First-principles data

r²SCAN run on Cu3Au-type ZnPt3 finished: mean distance to the closest neighbouring atom = 2.754 Å, lattice parameter a = 3.895 Å, average distance from the Zn site to its 12 nearest neighbors = 2.754 Å; vs experiment: a = 3.893 Å (AuCu3 I type (L1_2))
r²SCAN run on WC-type TaC in P-6m2, +2.25% shear strain between [11-20] and [1-100] finished: mean distance to the closest neighbouring atom = 2.260 Å, shortest C nearest-neighbour distance = 2.260 Å, maximum first-shell bond length around carbon = 2.274 Å
r²SCAN run on TaZn5 in P-62m, in the TaAu5 lattice finished: mean distance to the closest neighbouring atom = 2.832 Å, average distance from the Zn site to its 12 nearest neighbors = 2.908 Å
r²SCAN+D3(BJ) run on BSe in R-3m, (0001) plane strained biaxially by +2%, remaining dimensions unchanged finished: mean distance to the closest neighbouring atom = 1.899 Å, shortest Se nearest-neighbour distance = 2.118 Å, maximum first-shell bond length around selenium = 2.118 Å
r²SCAN run on GaSbO4 in C2/m, in the ScSbO4 lattice finished: mean distance to the closest neighbouring atom = 1.955 Å, average distance from the Ga site to its 6 nearest neighbors = 2.095 Å
r²SCAN run on ZnAl2Se4 in P-42m, uniaxial ε_[110] = +1.5%, ε_⊥ = 0 finished: mean distance to the closest neighbouring atom = 2.424 Å, shortest Zn nearest-neighbour distance = 2.467 Å, maximum first-shell bond length around zinc = 2.470 Å
GGA-PBEsol run on CaH4O2BrCl in Cm, in the SrH4O2BrCl lattice finished: mean distance to the closest neighbouring atom = 1.442 Å, average distance from the Ca site to its 2 nearest neighbors = 2.333 Å
r²SCAN run on ordered Hf0.2Zr0.8 in Immm, (010) plane strained biaxially by +2%, remaining dimensions unchanged finished: mean distance to the closest neighbouring atom = 2.997 Å, shortest Zr nearest-neighbour distance = 2.928 Å, maximum first-shell bond length around zirconium = 3.398 Å
r²SCAN run on Ga3NPSb in P3m1, applied [0001]–[11-20] shear of +0.75% finished: mean distance to the closest neighbouring atom = 2.213 Å, shortest Sb nearest-neighbour distance = 2.531 Å, maximum first-shell bond length around antimony = 2.697 Å
r²SCAN run on CaZrF6 in R-3, in the CaTiF6 lattice finished: mean distance to the closest neighbouring atom = 2.040 Å, average distance from the Zr site to its 6 nearest neighbors = 2.012 Å
r²SCAN run on BeZnTe2 in P-4m2, uniaxial ε_[110] = +1.6%, ε_⊥ = 0 finished: mean distance to the closest neighbouring atom = 2.532 Å, shortest Te nearest-neighbour distance = 2.497 Å, maximum first-shell bond length around tellurium = 2.635 Å
r²SCAN run on C15 TiCr2, applied [001]–[110] shear of +2.25% finished: mean distance to the closest neighbouring atom = 2.533 Å, shortest Cr nearest-neighbour distance = 2.393 Å, maximum first-shell bond length around chromium = 2.431 Å